We ran a mean-field microkinetic model on optB88-vdW//rev-vdW-DF2 (worse than guessing on published processes) on thermal ALD of Rh on Rh(211) from [RhCl(CO)2]2, then CH3OH (doses: 10 Pa for 2 s then 100 Pa for 10 s, with 5 s purges) (remark: this model missed its lab check; every site acts as a step edge in the model; the model has no sink for the precursor's carbon, so any that stays limits growth; unlimited, CVD-like growth from an endless supply of gas) and found that its net GPC (Rh, 400 °C) is 5800 atoms/nm².